{"compound": "amorphous Al2O3 with 7.2 OH per nm²", "system": "reaction O-[C4H12NSi]* + AlMe3 → O-AlMe2* + [C4H12NSi]Me (AlMe3 = trimethylaluminium) at a full inhibitor layer of bis(dimethylamino)dimethylsilane (bound by SiMe2(NMe2)2 + H* → SiC4H12N* + C2H7N; 1.8 per nm²), less one molecule per cell,, 1.11 nm² cell", "method": "optB88-vdW//r2SCAN+rVV10", "remark": "not checked against measurements; one patch of a glass that a learned potential made; other bonds change too; the slab has a lower form", "energy change of reaction from isolated reactants to adsorbed products [eV]": -1.81, "E(separated products) − E(separated reactants) [eV]": -0.65}
{"compound": "NF3 adsorbed on single-layer MoS2 without a substrate", "system": "undissociated, 0.72 molecules/nm²", "method": "ωB97M-V//r2SCAN+rVV10", "remark": "not checked against measurements", "adsorption energy (negative if bound) [eV]": -0.19}
{"compound": "gas-phase dissociation Ir(Me-amd)(C2H4)2 → Ir(C2H4)2 + Me-amd", "system": "Me-amd: N,N'-dimethylacetamidinato", "method": "PBE0-D3(BJ)//ωB97X-D3(BJ)", "remark": "not checked against measurements", "ΔE_diss(0 K) [eV]": 3.43}
{"compound": "the reaction SiClN(C(CH3)(NCH3))(CH3)* → Me-amd* + SiCl* on Co/Si-terminated CoSi(100)", "system": "Me-amd: N,N'-dimethylacetamidinate", "method": "RPBE//rev-vdW-DF2", "remark": "not checked against measurements", "energy of reaction with all species adsorbed separately [eV]": -0.43}
{"compound": "polar Pca2₁ Hf0.5Zr0.5O2 with cation-site V and anion-site N fractions of 6.25% and 3.12% respectively", "system": "no applied stress, Hf15Zr15V2O62N2 quasirandom supercell (one configuration), homogeneous reversal via polar-spacer layer interchange", "method": "DFT (PBEsol)", "remark": "the same calculation in r2SCAN+rVV10 missed its lab check; another path to the same state is lower; real films switch at far lower fields", "intrinsic coercive field from the maximum slope of the switching path, forward [MV/cm]": 11.8, "intrinsic E_c from the steepest slope of the path (backward) [MV/cm]": 10.7}
{"compound": "gas-phase reaction Ru(C2H5)Cp(CO)2 + cyclo[NHSiH2NHSiH2] → Ru(NHSiH2NHSiH2CH2CH3)Cp(CO)2", "system": "second reactant: a molecular model of a silazane ring of two Si; surface modeled: silicon nitride", "method": "ωB97X-D3(BJ)", "r(Ru–C) of the reacting bond in the first reactant [Å]": 2.13, "MBO(Ru–C) for the reacting bond in the first reactant": 0.91, "atomic charge of Ru in the first reactant from Hirshfeld population analysis [e]": 0.33}
{"compound": "non-crystalline In–Ga–Zn oxide with [In]:[Ga]:[Zn] = 5:1:6", "system": "Zn atom (bonded to 4 O; 3.45 Å from the defect) at an O vacancy holding one H (charge -1; as H on metal; the missing O was bonded to 1 In and 3 Zn; nearest metals Zn at 1.6 Å, Zn at 1.8 Å, In at 2.0 Å, Zn at 2.2 Å and Zn at 3.1 Å)", "method": "r2SCAN meta-GGA", "remark": "such values missed their lab check; a learned potential made the glass; it may ionize in a larger cell; metals trap two of the electrons, and in HSE06 such forms are almost never as stable as charge +1; the sign means little, as η is near 1", "⁶⁷Zn quadrupole coupling constant (C_Q) [MHz]": -11.9, "electric field gradient asymmetry parameter": 0.98}
{"compound": "rutile TiO2", "space_group": "P42/mnm", "system": "Cr on Ti's site", "method": "DD-RSH-CAM", "remark": "less sure for a partly filled d or f shell; this method missed its lab check", "ε(0/+1) − E_v [eV]": 0.37, "E_c − ε(0/+1) [eV]": 3.70, "ε(-1/0) − E_v [eV]": 0.73, "E_c − ε(-1/0) [eV]": 3.35, "ε(-2/-1) − E_v [eV]": 3.36, "E_c − ε(-2/-1) [eV]": 0.71}
{"compound": "TiN(111) with a complete O monolayer at the would-be N positions and 1/3 ML of H bound to O", "system": "reacted F2 (split into 2 × F (on Ti)), adsorption density 1.08 nm⁻²", "method": "r2SCAN on r2SCAN+rVV10 geometries", "remark": "an idealized termination; other products may be lower", "electron work function (EWF) with adsorbate [eV]": 4.54}
{"compound": "a-In-Zn-O (cation ratio In:Zn = 2:1)", "system": "In atom (bonded to 6 O at 2.14 to 2.39 Å), pristine, quenched model 2", "method": "r2SCAN meta-GGA", "remark": "such values missed their lab check, which had only other elements; a learned potential made the glass", "¹¹⁵In quadrupolar coupling constant C_Q [MHz]": 218, "electric field gradient asymmetry parameter": 0.86}
{"compound": "gaseous (CH3)2NNH2", "method": "PBE0-D3(BJ)", "magnitude of the electric dipole moment, μ [D]": 1.53, "ε_HOMO [eV]": -6.44, "calculated energy gap between the HOMO and LUMO [eV]": 6.20, "zero-point energy (ZPE) [kJ/mol]": 287.3, "absolute entropy at 298 K and standard pressure [J/(mol K)]": 300}
{"compound": "polar Pca2₁ phase of HfO2 with 6.25 cat.% Sn", "system": "(111) film, biaxial strain ε = 0%, one quasi-random cation arrangement in a Hf30Sn2O64 cell", "method": "r2SCAN+rVV10", "remark": "not checked against measurements", "average low-frequency dielectric constant at constant strain": 20.8, "static dielectric constant normal to the film at fixed strain": 20.6, "one third of the trace of the optical dielectric tensor": 4.73, "static k value along the long a-axis at fixed strain": 18.4, "static dielectric constant along b at fixed strain": 22.4, "clamped static relative permittivity along the polar axis c": 21.7}
{"compound": "individual N atom on the (110) surface of W", "method": "DFT (PBEsol)", "remark": "not checked against measurements", "adsorption energy relative to the free atom (negative = bound) [eV]": -7.491}
{"compound": "α-cristobalite SiO2(101) slab with single (Q3) silanols at a coverage of 4.9 nm⁻²", "system": "Si atom (in C3H7O2Si; bonded to O and 2 C, and to O of the surface) of the adsorbed product of the step O-SiMe2(NMe2)* + HCOOH → O-SiMe2(O2CH)* + HNMe2 (earlier: SiMe2(NMe2)2 binds at O-H and loses NMe2 as HNMe2), adsorption density 0.61 nm⁻²", "method": "PBEsol ΔSCF on r2SCAN+rVV10 geometries", "remark": "not checked against measurements; the product may have lower forms", "Si 2p3/2 core-level shift relative to Si bonded to 2 N and 2 C in gas-phase SiMe2(NMe2)2 [eV]": 1.87}
{"compound": "orthorhombic YNi4Si", "space_group": "Cmmm", "system": "a < b setting", "method": "PBEsol + Boltzmann transport", "remark": "the same calculation in r2SCAN missed its lab check", "electron-phonon resistivity at 373 K along [100] [μΩ·cm]": 24.0, "ρ_ph along the b axis at 373 K [μΩ·cm]": 15.2, "c-axis phonon-limited resistivity at 373 K [μΩ·cm]": 19.0, "direction-averaged phonon-limited resistivity at 373 K [μΩ·cm]": 18.7}
{"compound": "SiBrI* → SiBr* + I* on the Si-terminated NbSi2(10-12) surface", "method": "rev-vdW-DF2", "remark": "this method missed its lab check; the saddle has no imaginary mode on a rigid slab; the surface itself rearranges; the top lies below the separated reactants or products", "activation barrier relative to the adsorbed reactant [eV]": -0.04}
{"compound": "orthorhombic K3Au5Pb", "space_group": "Imma", "system": "r2SCAN-relaxed structure, a < c < b", "method": "LAK", "mean Fermi velocity v_F [×10⁵ m/s]": 6.50}
{"compound": "Mo(110)-(2×1)-O (θ = 1/2, 3-fold hollow sites)", "system": "N atom (in C8H24N4Ta; bonded to 2 C and Ta; one of 3 alike) of reacted Ta(NMe2)5 (split into C8H24N4Ta (on Mo and O) and C2H6N (on Mo)), adsorption density 0.89 nm⁻²", "method": "RPBE ΔSCF on r2SCAN+rVV10 geometries", "remark": "not checked against measurements; other products may be lower; the hole is probably overscreened in this small cell", "N 1s BE shift (adsorbate-free surface WF added, ref. avg. of inequivalent N atoms bonded to 2 C and Ta in PDMAT gas) [eV]": 0.55}
{"compound": "H2O2 on θ-TaN(0001), clean Ta-terminated slab", "system": "coverage 1.12 per nm², reacted: split into 2 × OH (on Ta), 1 O-O bond opened", "method": "vdW-DF2", "remark": "the surface is metastable, as it has a lower form", "shortest bond from adsorbate O to surface Ta [Å]": 2.24}
{"compound": "non-crystalline In–Ga–Zn oxide with [In]:[Ga]:[Zn] = 4:2:3", "system": "In atom (bonded to 5 O; 2.69 Å from the defect) at interstitial H (charge -1; as a hydroxyl; nearest metals Zn at 2.3 Å, Zn at 2.3 Å, Zn at 2.5 Å, In at 2.7 Å and In at 3.1 Å)", "method": "r2SCAN meta-GGA", "remark": "such values missed their lab check, which had only other elements; a learned potential made the glass; it may ionize in a larger cell; metals trap two of the electrons, and in HSE06 such forms are almost never as stable as charge +1", "¹¹⁵In quadrupolar coupling constant C_Q [MHz]": 200, "electric field gradient asymmetry parameter": 0.59}
{"compound": "amorphous InGaZnO4 of low density (5.53 g/cm³)", "system": "O atom (bonded to 2 In and 1 Zn; 2.74 Å from the defect) at interstitial H (charge -1; as a hydroxyl; nearest metals Ga at 2.4 Å, In at 2.6 Å, In at 2.8 Å, Ga at 2.8 Å and In at 2.8 Å)", "method": "r2SCAN meta-GGA", "remark": "not checked against measurements; a learned potential made the glass; the structure isn't a minimum in HSE06; metals trap two of the electrons, and in HSE06 such forms are almost never as stable as charge +1; includes a lasting rearrangement of the glass; without the cell's charged background, about 0.2 eV higher per unit of positive charge; with the core hole its sign may differ", "initial-state ΔBE(O 1s) vs. the O mean in the defect-free film [eV]": -0.63, "initial-state oxygen 1s core-electron binding energy minus that of the same atom without the defect [eV]": -0.38}
{"compound": "gaseous MoF2Cl⁻", "system": "quintet, anion of: chlorodifluoromolybdenum", "method": "ωB97X-D3(BJ)", "ω_harm (mode 1 of 6, numbered by increasing wavenumber) [cm-1]": 62, "ω_harm (mode 2 of 6, numbered by increasing wavenumber) [cm-1]": 106, "ω_harm (mode 3 of 6, numbered by increasing wavenumber) [cm-1]": 190, "ω_harm (mode 4 of 6, numbered by increasing wavenumber) [cm-1]": 296, "ω_harm (mode 5 of 6, numbered by increasing wavenumber) [cm-1]": 504, "ω_harm (mode 6 of 6, numbered by increasing wavenumber) [cm-1]": 556}
{"compound": "amorphous In-Ga oxide (In:Ga = 1:1)", "system": "36 Ga atoms, defect-free, quenched sample 2", "method": "r2SCAN meta-GGA", "remark": "not checked against measurements; a learned potential made the glass", "mean initial-state ΔE_B(Ga 1s) for the 16 sites with Ga–O coordination number 4 (zero at the mean of all Ga sites) [eV]": 0.03, "mean initial-state ΔE_B(Ga 1s) for the 19 sites with Ga–O coordination number 5 (zero at the mean of all Ga sites) [eV]": -0.01}
{"compound": "surface dissociation step CH3CCH* + * → CH2CCH* + H* on Al/Ir-terminated IrAl(110)", "method": "optB88-vdW//rev-vdW-DF2", "remark": "not checked against measurements", "energy of reaction with all species adsorbed separately [eV]": 0.13}
{"compound": "strontium-doped ZrO2, monoclinic P21/c polymorph, 9.38% cation-site substitution, 4.69% of O sites vacant as compensation", "system": "0 GPa, Zr29Sr3O61 quasirandom supercell, single configuration", "method": "r2SCAN meta-GGA", "remark": "not checked against measurements", "E − E_Pca2_1 [meV per formula unit]": -23.3}
{"compound": "trigonal Ta2N", "space_group": "P-31m", "system": "Mn_N center, energetically preferred inequivalent site, rich-limit μ set by the bulk elements or by vacancies forming spontaneously, secondary compounds excluded", "method": "optB86b-vdW on r2SCAN geometries", "remark": "not checked against measurements", "Mn impurity formation energy in the Ta-rich limit, referenced to bulk Mn [eV]": 3.61, "Mn impurity formation energy in the N-rich limit, referenced to bulk Mn [eV]": 6.71}
{"compound": "2H-MoS2 (P63/mmc) doped on the S site to N/(N + S) = 6.25% (2.3×10²¹ cm⁻³)", "system": "ordered uncharged dopants in a bulk layered crystal, r2SCAN+rVV10-optimized lattice of the undoped material, spin-orbit effects ignored", "method": "r2SCAN on r2SCAN+rVV10 geometries", "remark": "not checked against measurements; its carriers are neither clearly free nor bound", "shift of the conduction band minimum on doping, referenced to the host atomic cores [eV]": 0.133, "unfolded spectral weight of the conduction band minimum [%]": 86, "CBM weight on N [%]": 0.7}
{"compound": "the gas-phase reaction InMe2(OtBu) → InMe2 + OtBu", "method": "CCSD(T)//PBE0-D3(BJ)", "remark": "not checked against measurements", "bond dissociation enthalpy, ΔH_298 [kJ/mol]": 349.0}
{"compound": "gas-phase dissociative electron attachment e⁻ + RhCp(thf) → Rh(thf) + Cp⁻", "system": "thf: tetrahydrofuran", "method": "B2GP-PLYP-D3(BJ)//ωB97X-D3(BJ)", "remark": "not checked against measurements; a ground state's spin is unsure", "thermodynamic threshold energy at 0 K [eV]": 1.71}
{"compound": "ZrO2:La,F (antipolar Pbca, La = 3.12% of cations, F = 1.56% of anions)", "system": "0 GPa, Zr31LaO63F quasirandom supercell, single configuration", "method": "r2SCAN+rVV10", "unit-cell volume per cation site [Å^3]": 34.05}
{"compound": "the gas-phase dissociation CF3COF⁺ → CF3⁺ + FCO", "system": "parent molecule: trifluoroacetyl fluoride", "method": "ωB97M-V//ωB97X-D3(BJ)", "remark": "not checked against measurements", "D(0 K) [eV]": 0.62}
{"compound": "initially bare CoSi2(111), ending in a Si-Co-Si trilayer, after adsorbing 12.8 H per nm²", "system": "1.10 nm² cell", "method": "r2SCAN+rVV10", "mean net atomic charge (Bader) before modification, surface Si that gains 1 added H neighbours [e]": 0.41, "final-state mean Bader charge of surface silicon bonded to 1 added H [e]": 1.09, "⟨d(Si–Co)⟩ of the intact back bonds before modification for surface Si bonded to 1 of the added H atoms [Å]": 2.264, "mean bond distance from surface Si carrying 1 added H to its back-bonded Co neighbors, intact bonds, after modification [Å]": 2.309}